DFT results

[DD-RSH-CAM with spin-orbit coupling] half-Heusler ScRhTe: calculated band gap = 0.76 eV